hexagonal NbN (10-10)/SiC (110) (F-43m) contact; r2SCAN+rVV10 with HSE06 band edges (remark: this method failed a lab check: a barrier's change between two metals on one substrate); electron barrier 1.08 eV; hole barrier 1.15 eV
Ta₀.₆P₀.₄O₂.₅ deposited on Si; dielectric-dependent PBE0 (remark: a learned potential made the glass; this method failed its lab check); theoretical insulator gap 6.305 eV
GaSe on PtO2; r2SCAN+rVV10 with HSE06 band edges; electron barrier from the lower sheet into the upper 1.349 eV
AuZn/AlN (10-10) metal-semiconductor junction; r2SCAN with HSE06 band edges (remark: this method failed its lab check); electron barrier 3.02 eV; hole barrier 2.59 eV
Fm-3m Ca(100) on P4/nmm SrHBr(001); r2SCAN+rVV10 with HSE06 band edges (remark: this method failed a lab check: a barrier's change between two metals on one substrate); electron barrier 0.33 eV; hole barrier 4.45 eV
Fm-3m Cu(100) on I4mm Pb2ZrTiO6(110) [perovskite (100)]; r2SCAN+rVV10 with HSE06 band edges (remark: this method failed a lab check: a barrier's change between two metals on one substrate); hole barrier 2.78 eV
Na₂O (111)/Lu₂Si₂O₇ (110) junction; r2SCAN+rVV10; work of separation 1.08 J/m²; shortest distance across 2.16 Å; interface dipole -3.31 eV
TiRh₃/InGaP₂ (110) metal-semiconductor junction; r2SCAN with HSE06 band edges (remark: this method failed its lab check); electron barrier 0.84 eV; hole barrier 0.90 eV
TiNi₃/GaP (001) metal-semiconductor junction; r2SCAN with HSE06 band edges (remark: this method failed its lab check); electron barrier 1.18 eV; hole barrier 1.05 eV
Mo₂N/Ge (110) metal-semiconductor junction; r2SCAN; interface energy 1.02 J/m²
Li (100)/CdO (100) junction; r2SCAN+rVV10 (remark: this method failed a lab check: work of separation); work of separation 1.95 J/m²
InP0.1875As0.8125/GaSb0.75As0.25 interface, (001) orientation, at the in-plane lattice constant of GaSb0.75As0.25; HSE06+SOC; electron barrier from the first layer into the second 0.592 eV; hole barrier from the first layer into the second -0.517 eV; theoretical first layer's gap 0.495 eV; theoretical second layer's gap 0.570 eV
MoIr3 on InAs(001); r2SCAN with HSE06 band edges (remark: this method failed its lab check); electron barrier -0.23 eV; hole barrier 0.48 eV
ZrNi2Ga on Si(110); r2SCAN; interface energy -0.01 J/m²
I41/a CaZnF4(101) on Pnma CuSbS2(001); r2SCAN+rVV10; work of separation 0.69 J/m²; shortest distance across 2.29 Å; interface dipole 0.58 eV
Mg₀.₅Hg₀.₅S/GaP₀.₅As₀.₅ interface, (110) orientation, at the in-plane lattice constant of Ge; HSE06+SOC (remark: this method failed a lab check: barrier for electrons); electron barrier from the first layer into the second 0.771 eV